Simulation summary

We ran PBEsol on HSE06 geometries on a vanadium-on-Mg substitution in MgO (charge +2, spin 1/2, about D4h symmetry, nucleus: V with 6 O at 1.90 to 1.99 Å, part of the defect and with the most spin) (remark: not checked against measurements) and found that its quadrupole coupling constant e²qQ/h for ⁵¹V is -5.31 MHz. When a Be-on-Si substitution paired with a vanadium-on-Si substitution in 4H-SiC in P63mc (4H polytype, charge -2, spin 1/2, on the hexagonal site of Si and the quasi-cubic site of Si, about Cs symmetry, nucleus: V with 4 C at 1.85 to 2.09 Å, part of the defect and with the most spin) is calculated with HSE (remark: not checked against measurements), the quadrupole coupling constant e²qQ/h for ⁵¹V is -5.36 MHz and the η_EFG is 0.52. We ran r2SCAN on HSE06 geometries on a vanadium-on-Al substitution in AlN (charge 0, spin 1, about C3v symmetry, nucleus: V with 4 N at 1.96 to 2.01 Å, part of the defect and with the most spin) (remark: not checked against measurements) and found that its quadrupole coupling constant e²qQ/h for ⁵¹V is -0.18 MHz. When a vanadium-on-Ti substitution in anatase TiO2 (charge +2, spin 1/2, about C1 symmetry, nucleus: V with 6 O at 1.69 to 2.09 Å, part of the defect, 2.09 Å from the atom with the most spin) is calculated with PBEsol on HSE06 geometries (remark: not checked against measurements; a lower, rearranged state exists), the quadrupole coupling constant e²qQ/h for ⁵¹V is -3.14 MHz.